DFT results

We ran r²SCAN on SrTcF6 (space group R-3) and found that its effective mass of conduction electrons within the a–b plane is 7.9 m0 and its m$_{e}$*[001] is 7.7 m0.
We ran r²SCAN on N1 O2 Tl1 (space group #152) and found that its average Bader volume per Tl atom is 28.0 Å³, its average Bader volume per N atom is 10.1 Å³ and its average Bader volume per O atom is 13.8 Å³.
When Cu10 La1 Sc1 (space group #47) is calculated with r²SCAN, the average Bader volume per La atom is 20.8 Å³, the average Bader volume per Sc atom is 11.8 Å³ and the average Bader volume per Cu atom is 14.2 Å³.
When beta-NaMnO$_{2}$ is calculated with r2SCAN+U, the manganese 3d occupation number per atom is 4.9, the centroid of the occupied Mn 3d PDOS (E$_{VBM}$ = 0) is -3.48 eV, the oxygen 2p occupation number per atom is 5.2 and the centroid of the occupied O 2p PDOS (E$_{VBM}$ = 0) is -3.09 eV.
When Ba6 Bi4 O1 (space group #128) is calculated with r2SCAN+rVV10 shifted to the HSE06 gap, the long-wavelength limit of the optical refractive index n$_{∞}$ is 3.97, the electronic dielectric constant is 15.7, the RI at 589 nm is 3.18, the Δn(λ → ∞) is 0.666, the optical anisotropy Δn (589 nm) is 0.541 and the photon energy at which the direct absorption coefficient reaches 1 μm⁻¹ is 0.40 eV.
We ran r²SCAN on Hf5 N5 O2 (space group #12) and found that its calculated energy gap including spin-orbit interaction is 0.00 eV.
We ran r2SCAN+rVV10 on Se3 Te2 Tl2 (space group #12) and found that its thallium 6s occupation number per atom is 1.9, its normalized first moment of the occupied Tl 6s projected density of states about E$_{F}$ is -4.94 eV, its thallium 6p occupation number per atom is 1.0, its tellurium 5s occupation number per atom is 1.9, its normalized first moment of the occupied Te 5s projected density of states about E$_{F}$ is -11.28 eV and its tellurium 5p occupation number per atom is 3.8.
When C1 Ca1 Ir1 Rh2 (space group #123) is calculated with r²SCAN, the bare conduction-electron plasma energy E$_{p}$ is 4.36 eV, the minimum unscreened plasma energy over polarizations is 4.12 eV, the lowest plasmon energy ħω_pl is 13.28 eV, the Q$_{LSP}$ (−ε′/ε″) at 633 nm is 0.00, the solar energy absorption of an opaque layer is 44 % and the luminous transmittance T$_{lum}$ for a 10 nm thin film is 22 %.
When C1 N3 Ti8 (space group #12) is calculated with r²SCAN, the titanium 3d occupation number per atom is 2.7, the normalized first moment of the occupied Ti 3d projected density of states about E$_{F}$ is -1.97 eV, the carbon 2p occupation number per atom is 3.4, the normalized first moment of the occupied C 2p projected density of states about E$_{F}$ is -3.58 eV, the nitrogen 2p occupation number per atom is 4.2 and the normalized first moment of the occupied N 2p projected density of states about E$_{F}$ is -5.23 eV.
We ran r²SCAN on TbRuAsO (space group P4/nmm) and found that its small-sphere absorption in water over the 400–700 nm range is 13 μm²/μm³ and its small-sphere absorption in water over the 700–1350 nm range is 3.7 μm²/μm³.
When K1 Se1 Te1 Y1 (space group #160) is calculated with r2SCAN+rVV10, the principal component of the electric field gradient at the potassium site is -1.10 ×10²¹ V/m², the asymmetry parameter of the electric field gradient at K is 0.00, the K quadrupolar coupling magnitude is 1.61 MHz, the highest-frequency K NQR line is 0.805 MHz, the principal component of the electric field gradient at the yttrium site is 0.81 ×10²¹ V/m² and the asymmetry parameter of the electric field gradient at Y is 0.00.
When Rb2ThSi3O9 (space group P63/m) is calculated with r²SCAN, the principal component of the electric field gradient at the rubidium site is 5.63 ×10²¹ V/m², the asymmetry parameter of the electric field gradient at Rb is 0.00, the Rb quadrupolar coupling magnitude is 18.2 MHz, the highest-frequency Rb NQR line is 9.08 MHz, the principal component of the electric field gradient at the thorium site is 1.08 ×10²¹ V/m² and the asymmetry parameter of the electric field gradient at Th is 0.00.
We ran r²SCAN on P6 Sc1 Zr5 (space group #12) and found that its ρλ along the worst axis is 16.5 ×10⁻¹⁶ Ω m².
We ran r²SCAN on X1-Y$_{2}$SiO$_{5}$ and found that its ΔE(VB1–VB2) is 0.00 eV.
When Ag2 Cd1 Cl6 (space group #14) is calculated with r2SCAN+rVV10, the silver 4d occupation number per atom is 9.5, the centroid of the occupied Ag 4d PDOS (E$_{VBM}$ = 0) is -3.24 eV, the cadmium 4d occupation number per atom is 10, the centroid of the occupied Cd 4d PDOS (E$_{VBM}$ = 0) is -7.21 eV, the chlorine 3p occupation number per atom is 5.5 and the centroid of the occupied Cl 3p PDOS (E$_{VBM}$ = 0) is -2.31 eV.
We ran r²SCAN on Bi1 Ga1 Zr6 (space group #200) and found that its closest Zr–Zr contact distance is 2.73 angstrom, its shortest Zr–Ga distance is 3.11 angstrom and its shortest Zr–Bi distance is 3.15 angstrom.